| formula | space group | case | method | remark | electron work function [eV] |
|---|---|---|---|---|---|
| (110) Ru2CrLi surface | Fm-3m | 10.3 Å film | DFT (r2SCAN) | doubtful | 3.8 |